First-principles data

Formula, Symmetry, Theory, Calculated E_g [eV]
VMo2, C2/m, optB86b-vdW+SOC, 0.0